First-principles data

monoclinic LiBiZrTiO₆ (No. 8)
functional: WC
mh* (harmonic average over directions): 1.785 m_0

FeNiGe2 (Pmc21)
functional: PBE
a-axis length: 3.275 Å
cell length b: 6.032 Å
unit-cell parameter c: 5.514 Å
ρ: 7.922 g/cc
mean nearest-neighbour distance: 2.361 Å
min. Ge–1NN distance: 2.354 Å

tetragonal BaSrTi₂O₆ (No. 123)
functional: PBEsol
volume per atom: 12.2 Å3/atom

tetragonal AgCuS (No. 129), +1.2% biaxial strain parallel to (100)
functional: PBEsol
E_strain: 1.513 meV per atom
average in-plane normal stress (+ tensile, − compressive): 1.364 GPa

monoclinic WP₂ (No. 12), [010]–[001] shear strain: +4.5%
functional: PBE
electronic density of states near the Fermi level (within about 0.2 eV): 0.286 states/eV per atom
E_strain: 7.119 meV per atom
shear stress σs: 3.370 GPa

trigonal Al₂B₂N₃P (No. 156)
functional: PBE+D3(BJ)
remark: doubtful
formation energy per atom: -0.21 eV per atom

trigonal Ge₅Si (No. 156), +2% biaxial strain parallel to (0001)
functional: PET-MAD-S 1.6 (machine-learned potential)
E_strain: 7.865 meV per atom
average in-plane normal stress (+ tensile, − compressive): 2.745 GPa

tetragonal RhNiCu (No. 107), (001)-plane biaxial strain: +2%, cell clamped out of plane
functional: PBE
mean nearest-neighbour distance: 2.572 Å
min. Rh–1NN distance: 2.577 Å
distance from Rh to its farthest first-shell neighbor: 2.702 Å

tetragonal Zr₂Zn (No. 139)
functional: WC
theoretical bandgap energy: 0.00 eV

rhombohedral CdZnTe₂ (No. 160), -3.6% biaxial strain parallel to (0001)
functional: bond-order (force field)
volume per atom: 29.3 Å3/atom

cubic BaTaO₃ (No. 221), -2% biaxial strain parallel to (111)
functional: PBEsol
electronic density of states near the Fermi level (within about 0.2 eV): 0.221 states/eV per atom
E_strain: 10.99 meV per atom
average in-plane normal stress (+ tensile, − compressive): -6.283 GPa

tetragonal Cu (No. 139)
functional: LDA
electronic density of states near the Fermi level (within about 0.2 eV): 0.307 states/eV per atom
average Fermi velocity: 10.86 10⁵ m/s

cubic Si₃Sb₄ (No. 220)
functional: PBE
remark: without LO-TO splitting
ω_max(Γ): 320 cm-1

Rb2BiPb3 (R-3m)
functional: r2SCAN
ρ: 7.479 g/cc
mean nearest-neighbour distance: 3.568 Å
a-axis length: 6.727 Å
unit-cell parameter c: 17.02 Å
average distance from the Rb site to its 16 nearest neighbors: 4.032 Å

orthorhombic NbZrV₂Si₄ (No. 25)
functional: r2SCAN
distance from Si to its farthest first-shell neighbor: 2.990 Å

CuTaO3 (Cmcm)
functional: MACE-MPA-0 (machine-learned potential)
volume per atom: 16.8 Å3/atom